Computed values

[r2SCAN+U] ScFeCa₃Si₃O₁₂ [Ia3̄]: max. atomic moment = 4.08 μB, magnetization = 0.00 T, energy gain of the FM state over the most stable alternative spin configuration = -4 meV per magnetic atom